DFT results

At the r²SCAN level, Zn diffusion in bulk fcc Ir (remark: this method missed its lab check) shows an energy penalty for substitutional occupancy by Zn relative to its most stable state there of 0.00 eV and a relative energy of the substitutional Zn–vacancy pair on Ir sites, referenced to the most stable Zn state there of 1.63 eV.
According to GGA-PBEsol, Zn diffusion along the coincidence interface of Cu(111) with Ta-terminated WC-type TaN(0001) (matched at 4:3 surface cells, rotated by 30°, TaN strained by -0.6% and -0.6%) (remark: the same calculation in r2SCAN missed its lab check; an idealized interface) has an energy penalty for substitutional occupancy by Zn relative to its most stable state there of 0.00 eV and a relative energy of the substitutional Zn–vacancy pair on Cu sites, referenced to the most stable Zn state there of 0.68 eV.